Relaxed structures from a DFT study of the O vacancy at the threading screw (c-type) dislocation in ZnO (P63mc)

They can include metastable forms and reference structures, such as a clean host or a free molecule. Learned potentials proposed many of the starting structures, and made any amorphous part.

The defect in the dipole's cell (O335Zn336), relaxed in r2SCAN:
671
Lattice="17.7143 -19.567 2.6031 20.9673 19.567 -2.603 0 0 10.4225" pbc="T T T"
O 27.65 12.115 -1.486
O 18.045 12.114 -1.393
O 16.452 14.882 -1.385
O 21.23 12.133 -1.26
O 24.445 12.129 -1.292
O 19.614 14.968 -1.155
Zn 14.755 10.249 -1.059
O 22.838 14.951 -1.098
Zn 27.702 10.235 -0.909
Zn 16.376 12.998 -0.851
Zn 26.085 7.438 -0.773
Zn 16.393 7.487 -0.849
Zn 18.002 10.248 -0.786
O 21.221 17.765 -0.833
Zn 19.608 7.447 -0.662
Zn 24.464 10.247 -0.712
Zn 21.225 10.254 -0.672
Zn 26.091 13.038 -0.7
Zn 17.987 4.658 -0.573
Zn 22.848 7.45 -0.637
Zn 22.844 13.046 -0.591
Zn 19.603 13.064 -0.642
Zn 24.478 4.649 -0.528
Zn 21.227 4.661 -0.471
Zn 17.959 15.859 -0.544
Zn 21.217 15.839 -0.4
Zn 19.618 1.884 -0.227
Zn 22.856 1.88 -0.216
O 5.133 4.648 -0.108
Zn 24.431 -0.894 0.136
Zn 1.882 0.895 0.099
Zn 5.118 0.885 0.099
Zn 37.321 0.888 0.145
O 8.307 4.772 0.09
Zn 14.593 -0.888 0.189
Zn 8.316 0.842 0.196
Zn 33.899 1.121 0.221
O 9.769 2.125 0.18
O 34.069 4.672 0.219
Zn 27.631 -0.861 0.263
O 9.995 7.459 0.424
Zn 16.343 -3.664 0.523
Zn 6.732 3.661 0.504
O 11.454 -4.65 0.621
Zn 26.048 -3.672 0.561
O 11.649 4.648 0.61
O 11.6 10.262 0.572
O 30.981 -4.641 0.695
O 30.87 4.566 0.7
Zn 30.858 -1.56 0.84
Zn 11.539 1.54 0.76
O 13.217 7.471 0.792
Zn 13.128 -3.591 0.862
Zn 32.574 3.529 0.88
Zn 9.831 3.922 0.932
Zn 8.284 6.577 0.861
O 29.265 7.41 0.92
O 14.812 10.283 0.922
Zn 27.604 -6.579 0.952
Zn 29.154 -3.932 1
O 8.28 -4.621 1.094
O 13.445 1.996 1.087
O 14.835 4.7 1.145
O 16.427 7.477 1.13
O 27.642 10.225 1.07
O 16.399 13.122 1.125
Zn 11.565 -6.504 1.245
O 32.766 -1.992 1.16
O 9.957 -1.72 1.208
O 29.34 1.695 1.242
O 27.651 4.598 1.183
Zn 11.542 6.528 1.224
O 26.039 7.428 1.204
O 18.02 10.292 1.192
Zn 30.868 -6.512 1.333
Zn 30.941 6.438 1.344
O 19.612 7.447 1.317
O 22.827 7.446 1.344
O 21.22 10.275 1.308
O 24.433 10.266 1.267
O 19.613 13.113 1.337
O 26.042 13.08 1.282
Zn 9.952 -9.331 1.383
O 5.099 -4.621 1.409
O 17.993 4.616 1.407
Zn 13.142 9.344 1.391
O 22.826 13.086 1.388
O 17.985 15.936 1.435
Zn 9.972 -3.697 1.513
O 21.213 4.624 1.509
O 24.442 4.618 1.455
Zn 29.312 9.284 1.538
Zn 8.35 -6.519 1.617
O 6.712 -1.818 1.585
O 26.042 1.816 1.645
Zn 29.344 3.667 1.596
Zn 14.737 12.148 1.556
O 21.211 15.895 1.578
Zn 32.483 -3.818 1.747
O 3.496 -1.813 1.745
O 35.696 -1.759 1.723
O 16.351 1.772 1.67
Zn 13.149 3.829 1.662
Zn 27.704 6.499 1.716
Zn 14.756 6.591 1.661
Zn 16.367 9.357 1.711
O 19.586 1.811 1.754
O 22.823 1.816 1.767
Zn 26.066 9.302 1.807
Zn 27.667 12.066 1.752
Zn 17.967 12.155 1.841
Zn 16.305 14.976 1.815
Zn 17.972 6.525 1.91
Zn 19.593 9.332 1.897
Zn 22.831 9.328 1.933
Zn 24.45 12.119 1.939
Zn 6.757 -3.748 2.009
Zn 16.335 3.725 2.002
Zn 21.213 6.531 2.016
Zn 24.456 6.525 1.96
Zn 21.202 12.134 1.97
O 17.923 -0.992 2.089
O 21.197 -0.977 2.083
O 24.458 -0.98 2.125
O 1.872 0.979 2.083
O 5.137 0.979 2.088
O 37.278 0.995 2.131
Zn 26.097 3.749 2.069
Zn 19.558 14.944 2.079
Zn 22.822 14.912 2.132
Zn 3.503 -3.738 2.176
O 14.56 -1.05 2.224
O 8.36 1.008 2.198
O 33.881 1.075 2.233
Zn 19.583 3.738 2.186
Zn 22.834 3.741 2.202
O 27.68 -1.007 2.265
Zn 8.26 -0.93 2.283
Zn 33.974 -0.93 2.309
Zn 11.058 -0.645 2.266
Zn 14.631 0.958 2.292
O 19.599 -14.915 2.438
O 19.575 -3.752 2.369
O 22.829 -3.75 2.394
Zn 5.122 -0.962 2.445
Zn 30.334 0.61 2.394
Zn 27.567 0.921 2.368
Zn 21.183 17.697 2.389
O 16.348 -14.9 2.523
O 16.321 -3.756 2.502
Zn 1.881 -0.951 2.493
Zn 37.312 -0.945 2.499
Zn 17.958 0.947 2.461
Zn 21.201 0.953 2.496
Zn 24.437 0.958 2.483
O 6.757 3.752 2.495
O 17.974 -12.126 2.629
O 21.216 -12.122 2.602
O 19.592 -9.324 2.639
O 17.966 -6.529 2.611
O 21.205 -6.527 2.558
O 26.079 -3.756 2.552
O 24.428 -12.084 2.725
O 22.822 -9.309 2.675
O 24.453 -6.536 2.661
O 11.547 1.116 2.703
O 14.728 -12.111 2.814
O 16.355 -9.338 2.754
O 14.723 -6.577 2.816
O 13.077 -3.803 2.85
Zn 19.563 -1.829 2.803
Zn 22.816 -1.827 2.828
O 30.858 -1.145 2.782
Zn 3.501 1.823 2.808
O 8.354 6.566 2.838
O 26.072 -9.339 2.867
O 27.674 -6.568 2.928
Zn 16.29 -1.809 2.854
Zn 6.721 1.822 2.917
Zn 35.64 1.805 2.891
O 9.955 3.848 2.884
O 32.443 3.764 2.885
Zn 17.984 -15.886 3.01
Zn 21.214 -15.893 2.995
O 13.099 -9.328 3.018
O 29.274 -3.868 2.952
Zn 26.033 -1.829 2.969
O 9.995 9.321 3.024
O 11.471 -12.133 3.126
Zn 17.972 -4.623 3.123
Zn 21.196 -4.624 3.067
Zn 5.105 4.628 3.113
Zn 14.778 -15.884 3.18
Zn 19.601 -13.087 3.182
Zn 22.814 -13.089 3.233
Zn 19.596 -7.444 3.23
O 11.489 -6.517 3.226
Zn 24.421 -4.63 3.157
Zn 9.822 1.918 3.224
O 11.605 6.497 3.206
Zn 16.38 -13.08 3.286
Zn 17.997 -10.274 3.301
Zn 21.205 -10.266 3.266
Zn 22.805 -7.431 3.261
O 30.928 -6.484 3.316
Zn 14.774 -4.679 3.319
Zn 29.132 -1.946 3.295
O 30.856 6.471 3.327
Zn 24.4 -10.237 3.391
O 9.883 -9.326 3.361
Zn 16.394 -7.461 3.351
Zn 13.193 -1.94 3.413
Zn 8.258 4.681 3.396
Zn 34.13 4.653 3.389
O 13.211 9.299 3.371
Zn 13.16 -13.065 3.54
Zn 14.774 -10.258 3.486
Zn 26.005 -7.464 3.452
Zn 27.574 -4.682 3.472
O 9.765 -3.845 3.482
Zn 32.522 1.915 3.491
O 29.251 9.291 3.519
O 14.819 12.122 3.532
Zn 27.646 -10.238 3.649
Zn 13.165 -7.46 3.647
O 8.25 -6.558 3.598
O 13.145 3.586 3.631
O 29.136 3.799 3.569
O 14.792 6.463 3.635
Zn 9.929 7.451 3.642
O 32.47 -3.569 3.716
O 27.613 6.535 3.695
O 16.411 9.295 3.687
O 27.633 12.095 3.731
Zn 11.552 -10.281 3.793
Zn 29.25 -7.426 3.76
Zn 11.544 -4.631 3.819
O 26.024 9.315 3.785
Zn 11.544 10.267 3.806
O 18.015 12.132 3.817
O 16.417 14.977 3.788
Zn 11.479 4.643 3.863
Zn 30.922 4.583 3.907
O 18.002 6.47 3.888
O 24.422 6.482 3.941
O 19.616 9.302 3.875
O 22.826 9.309 3.913
O 24.438 12.139 3.918
Zn 9.95 -7.47 4.013
Zn 30.807 -4.623 3.955
O 6.679 -3.656 3.999
O 11.345 -1.384 3.975
O 16.374 3.648 3.98
O 21.214 6.488 3.994
Zn 13.125 7.447 4.04
O 21.222 12.133 3.95
O 30.7 1.332 4.091
O 26.024 3.654 4.057
Zn 29.32 7.423 4.131
O 19.607 14.96 4.063
O 22.839 14.954 4.113
O 3.465 -3.68 4.156
O 19.591 3.68 4.163
O 22.809 3.679 4.181
Zn 14.751 10.258 4.153
O 8.18 -0.799 4.263
O 33.947 -0.805 4.324
O 14.616 0.839 4.292
O 27.521 0.803 4.345
Zn 14.69 4.615 4.336
Zn 27.694 10.215 4.308
Zn 16.355 13.081 4.325
Zn 8.272 -4.773 4.376
Zn 9.556 -2.152 4.354
Zn 32.12 -1.698 4.42
O 5.059 -0.883 4.425
O 17.936 0.891 4.438
Zn 12.776 1.728 4.35
Zn 27.634 4.739 4.443
Zn 16.35 7.442 4.357
Zn 26.051 7.469 4.444
Zn 17.975 10.256 4.414
O 21.228 17.76 4.371
O 1.846 -0.894 4.471
O 37.276 -0.884 4.475
O 21.182 0.895 4.474
O 24.392 0.879 4.462
Zn 28.928 2.115 4.474
Zn 19.582 7.449 4.544
Zn 21.21 10.253 4.539
Zn 24.449 10.26 4.5
Zn 26.085 13.046 4.511
Zn 5.1 -4.662 4.634
Zn 17.938 4.645 4.64
Zn 22.827 7.455 4.576
Zn 22.835 13.049 4.62
Zn 19.59 13.054 4.567
Zn 21.195 4.663 4.738
Zn 24.439 4.658 4.682
Zn 17.956 15.845 4.677
O 16.351 -1.877 4.843
O 19.595 -1.874 4.785
O 22.854 -1.876 4.809
Zn 35.571 -1.83 4.843
O 3.527 1.87 4.789
Zn 16.241 1.858 4.8
Zn 21.216 15.836 4.806
Zn 6.675 -1.878 4.907
O 6.823 1.859 4.902
O 35.689 1.881 4.879
O 17.967 -15.811 4.991
O 21.221 -15.82 4.975
O 21.221 -4.649 5.048
Zn 3.465 -1.884 4.981
O 26.139 -1.867 4.953
Zn 19.549 1.88 4.975
Zn 22.793 1.884 5.003
Zn 25.997 1.879 4.956
O 17.967 -4.649 5.102
O 24.487 -4.649 5.14
O 5.159 4.64 5.096
O 14.714 -15.812 5.158
O 19.603 -13.038 5.161
O 22.84 -13.032 5.213
O 21.221 -10.238 5.245
O 19.599 -7.443 5.209
O 22.845 -7.432 5.24
O 29.442 -1.908 5.217
O 10.151 1.88 5.154
O 16.353 -13.036 5.265
O 17.989 -10.257 5.279
O 16.382 -7.486 5.328
O 14.79 -4.775 5.299
Zn 17.978 -0.888 5.311
Zn 21.219 -0.898 5.311
Zn 1.893 0.898 5.309
Zn 5.154 0.888 5.316
Zn 37.327 0.899 5.34
Zn 17.959 -17.736 5.424
O 24.455 -10.226 5.367
O 26.088 -7.454 5.428
O 27.737 -4.663 5.442
O 13.326 -2.127 5.388
Zn 24.473 -0.894 5.356
Zn 14.78 -0.846 5.405
Zn 8.498 0.882 5.401
O 8.414 4.65 5.366
O 34.133 4.772 5.37
O 13.115 -13.007 5.513
O 14.734 -10.234 5.464
Zn 27.811 -0.902 5.466
Zn 34.13 0.853 5.488
O 32.672 2.138 5.454
O 13.1 -7.462 5.63
Zn 19.6 -3.677 5.603
Zn 22.837 -3.682 5.622
O 10.008 7.447 5.622
Zn 19.599 -14.943 5.669
O 29.344 -7.449 5.741
Zn 16.365 -3.664 5.713
Zn 6.749 3.659 5.735
Zn 16.371 -14.946 5.767
Zn 21.209 -12.12 5.834
O 11.494 -10.267 5.775
Zn 17.996 -6.481 5.837
Zn 21.213 -6.479 5.792
O 11.445 -4.649 5.817
Zn 26.071 -3.668 5.793
O 11.637 4.644 5.836
O 11.601 10.252 5.786
Zn 18 -12.138 5.863
Zn 19.605 -9.301 5.872
Zn 22.813 -9.286 5.913
Zn 24.441 -6.477 5.898
O 30.975 -4.631 5.929
O 30.803 4.627 5.909
Zn 14.787 -12.119 6.037
Zn 24.402 -12.098 5.972
Zn 16.405 -9.336 5.989
O 9.878 -7.47 5.996
Zn 11.553 -1.543 5.968
O 13.204 7.447 6.016
Zn 26.04 -9.308 6.099
Zn 14.811 -6.581 6.067
Zn 27.662 -6.498 6.149
Zn 13.264 -3.924 6.138
Zn 30.946 1.576 6.122
Zn 9.963 3.585 6.075
Zn 8.337 6.493 6.056
O 29.236 7.46 6.115
O 14.811 10.26 6.132
Zn 13.164 -9.334 6.246
Zn 29.285 -3.595 6.158
O 9.648 -1.998 6.297
Zn 32.637 3.909 6.251
O 14.812 4.616 6.309
O 16.41 7.445 6.334
O 27.649 10.277 6.288
O 16.447 13.038 6.306
Zn 11.559 -12.144 6.365
Zn 11.553 -6.529 6.428
O 8.258 -4.7 6.351
O 13.136 1.716 6.42
O 29.033 1.954 6.423
O 27.605 4.685 6.422
O 26.02 7.469 6.423
O 18.028 10.25 6.392
O 32.456 -1.65 6.501
Zn 11.527 6.498 6.46
Zn 30.91 6.507 6.536
O 19.616 7.435 6.524
O 21.227 10.27 6.519
O 24.433 10.281 6.479
O 19.629 13.098 6.548
O 26.058 13.099 6.491
Zn 9.955 -9.342 6.591
Zn 30.86 -6.479 6.569
O 5.097 -4.612 6.614
O 17.992 4.619 6.623
O 22.828 7.446 6.556
Zn 13.142 9.323 6.599
O 22.84 13.088 6.599
Zn 13.119 3.693 6.726
O 21.219 4.62 6.719
O 24.439 4.616 6.662
Zn 14.754 12.128 6.747
O 18.028 15.941 6.667
Zn 32.448 -3.635 6.807
O 35.719 -1.793 6.843
O 16.38 1.815 6.798
Zn 14.743 6.515 6.833
Zn 29.312 9.323 6.752
O 21.246 15.892 6.785
Zn 8.338 -6.591 6.866
Zn 9.944 -3.831 6.87
O 6.739 -1.772 6.88
O 26.064 1.777 6.93
Zn 29.286 3.821 6.948
Zn 16.365 9.326 6.91
O 3.502 -1.808 6.963
O 19.594 1.814 6.958
O 22.833 1.809 6.984
Zn 27.685 6.576 6.956
Zn 26.074 9.344 7.024
Zn 17.971 6.528 7.118
Zn 19.606 9.316 7.107
Zn 22.841 9.328 7.144
Zn 18.006 12.099 7.051
Zn 16.431 14.835 7.061
Zn 6.756 -3.726 7.209
Zn 16.334 3.746 7.223
Zn 21.217 6.526 7.226
Zn 24.457 6.524 7.172
Zn 21.223 12.127 7.182
Zn 24.471 12.135 7.15
O 17.959 -0.981 7.3
O 21.223 -0.978 7.295
O 24.495 -0.993 7.34
O 1.892 0.98 7.293
O 5.168 0.991 7.3
O 37.306 0.994 7.329
Zn 26.089 3.729 7.274
Zn 19.606 14.928 7.287
Zn 22.857 14.913 7.344
O 17.977 -17.688 7.406
Zn 3.504 -3.735 7.392
O 14.736 -1.011 7.406
O 8.532 1.046 7.435
Zn 19.586 3.74 7.39
Zn 22.837 3.736 7.417
O 27.851 -1.057 7.503
Zn 8.459 -0.962 7.502
Zn 12.031 0.641 7.476
Zn 14.83 0.926 7.493
O 34.07 1.047 7.475
O 19.609 -14.919 7.649
O 22.846 -3.757 7.603
O 19.595 -3.748 7.583
Zn 34.212 -0.879 7.594
Zn 31.448 -0.54 7.624
Zn 27.751 0.933 7.554
Zn 21.261 17.687 7.607
O 16.35 -14.912 7.746
O 16.341 -3.754 7.704
Zn 1.883 -0.95 7.704
Zn 5.13 -0.949 7.67
Zn 37.324 -0.947 7.685
Zn 24.449 0.945 7.709
Zn 17.968 0.96 7.658
Zn 21.206 0.952 7.706
O 6.772 3.751 7.714
O 17.984 -12.13 7.841
O 21.231 -12.129 7.813
O 17.978 -6.532 7.818
O 21.217 -6.534 7.771
O 26.096 -3.759 7.772
O 24.469 -12.128 7.947
O 19.601 -9.33 7.851
O 22.839 -9.326 7.89
O 24.462 -6.535 7.876
O 11.548 -1.121 7.91
O 14.76 -12.073 8.015
O 16.372 -9.327 7.966
O 14.745 -6.566 8.044
Zn 19.594 -1.825 8.019
Zn 22.845 -1.834 8.034
Zn 3.525 1.828 8.013
O 8.367 6.569 8.031
O 26.08 -9.345 8.075
O 27.696 -6.573 8.123
O 13.141 -3.851 8.091
O 29.341 -3.797 8.145
Zn 16.373 -1.824 8.128
Zn 26.117 -1.816 8.125
O 30.964 1.224 8.13
Zn 6.8 1.804 8.066
O 10.015 3.795 8.064
Zn 17.992 -15.887 8.224
Zn 21.229 -15.892 8.203
O 13.106 -9.315 8.227
Zn 35.721 1.834 8.182
O 32.5 3.85 8.196
O 9.987 9.315 8.235
O 11.48 -12.109 8.349
Zn 17.994 -4.627 8.323
Zn 21.214 -4.63 8.278
Zn 5.12 4.618 8.335
Zn 14.755 -15.903 8.364
Zn 19.612 -13.09 8.395
Zn 22.829 -13.098 8.447
Zn 19.606 -7.449 8.44
O 11.49 -6.497 8.411
Zn 24.441 -4.628 8.378
Zn 13.273 -1.921 8.432
O 11.602 6.507 8.442
Zn 16.384 -13.084 8.491
Zn 18.006 -10.278 8.515
Zn 21.215 -10.272 8.478
Zn 22.819 -7.442 8.471
O 30.928 -6.499 8.55
Zn 8.318 4.671 8.533
O 30.845 6.49 8.52
Zn 24.422 -10.268 8.595
O 9.886 -9.294 8.572
Zn 16.415 -7.46 8.577
Zn 26.025 -7.462 8.648
Zn 14.838 -4.681 8.604
Zn 27.642 -4.671 8.607
Zn 9.898 1.933 8.627
O 13.209 9.309 8.58
Zn 14.788 -10.231 8.702
Zn 29.24 -1.93 8.686
O 13.325 3.837 8.696
Zn 34.215 4.687 8.672
O 29.251 9.29 8.732
O 14.829 12.109 8.73
Zn 13.201 -12.994 8.756
Zn 13.168 -7.445 8.847
O 8.303 -6.462 8.841
O 32.649 -3.799 8.777
O 9.95 -3.588 8.839
Zn 32.673 1.974 8.76
O 14.842 6.549 8.814
Zn 27.647 -10.256 8.856
O 29.268 3.614 8.918
O 27.652 6.469 8.932
Zn 9.925 7.447 8.864
O 16.431 9.324 8.891
Zn 11.555 -10.251 9.009
Zn 29.252 -7.436 8.979
Zn 11.546 4.623 9.034
O 26.043 9.297 9.002
Zn 11.537 10.253 9.015
Zn 11.616 -4.643 9.071
Zn 30.884 -4.608 9.119
Zn 30.957 4.633 9.15
O 18.022 6.48 9.101
O 19.635 9.296 9.087
O 22.837 9.305 9.123
Zn 9.97 -7.443 9.246
O 6.72 -3.649 9.187
O 11.745 1.373 9.189
O 16.412 3.65 9.213
O 21.233 6.484 9.205
O 24.44 6.475 9.15
Zn 13.141 7.455 9.232
O 31.063 -1.348 9.274
O 26.053 3.654 9.252
O 3.5 -3.679 9.371
O 19.625 3.678 9.37
O 22.84 3.679 9.395
Zn 29.324 7.429 9.365
Zn 8.403 -4.614 9.544
O 8.479 -0.842 9.502
O 14.91 0.792 9.474
Zn 6.742 -7.436 9.562
Zn 32.878 -2.099 9.643
Zn 10.318 -1.73 9.559
O 5.158 -0.893 9.647
O 34.247 -0.746 9.564
O 27.759 0.829 9.565
O 18.029 0.88 9.637
Zn 29.533 1.742 9.585
Zn 13.533 2.143 9.566
Zn 27.724 4.627 9.632
Zn 14.817 4.765 9.592
O 1.911 -0.896 9.683
O 37.384 -0.876 9.665
O 21.236 0.893 9.685
O 24.474 0.887 9.687
Zn 5.153 -4.642 9.847
Zn 6.851 -1.859 10.009
O 19.563 -1.873 10.001
O 22.822 -1.879 10.016
O 3.506 1.873 9.995
O 16.269 -1.864 10.113
O 26.063 -1.884 10.112
O 6.747 1.874 10.055
Zn 16.412 1.874 10.12
Zn 26.147 1.864 10.071
O 17.983 -15.813 10.204
O 21.232 -15.815 10.183
Zn 3.541 -1.879 10.184
Zn 35.753 -1.836 10.172
O 35.691 1.894 10.168
O 17.935 -4.642 10.306
O 21.199 -4.649 10.258
O 14.734 -15.799 10.353
O 19.6 -13.033 10.373
O 22.837 -13.043 10.425
O 19.579 -7.438 10.42
O 22.825 -7.439 10.449
O 24.454 -4.657 10.358
O 12.942 -1.888 10.362
O 16.355 -13.022 10.471
O 17.973 -10.238 10.493
O 21.21 -10.239 10.456
Zn 17.935 -0.891 10.528
Zn 21.193 -0.899 10.522
Zn 17.983 -17.738 10.638
O 24.438 -10.244 10.571
O 26.045 -7.497 10.626
O 16.34 -7.439 10.552
O 27.627 -4.781 10.587
O 14.679 -4.654 10.574
O 13.132 -12.996 10.733
O 14.73 -10.22 10.679
O 29.088 -2.135 10.668
O 13.084 -7.451 10.827
Zn 19.578 -3.678 10.812
Zn 22.814 -3.682 10.835
Zn 19.612 -14.939 10.88
Zn 16.393 -14.932 10.962
Zn 21.212 -12.122 11.045
O 11.492 -10.258 10.987
O 29.324 -7.456 10.963
Zn 21.199 -6.48 11.002
Zn 18 -12.123 11.072
Zn 19.599 -9.297 11.083
Zn 22.807 -9.293 11.119
Zn 17.981 -6.472 11.055
Zn 24.423 -6.487 11.102
Zn 24.409 -12.118 11.169
Zn 16.391 -9.299 11.201
O 9.887 -7.455 11.222
Zn 14.802 -12.097 11.26
Zn 26.019 -9.34 11.31
Zn 14.755 -6.498 11.264
Zn 13.16 -9.314 11.46
Zn 11.56 -12.137 11.568
O 17.969 -17.689 12.62
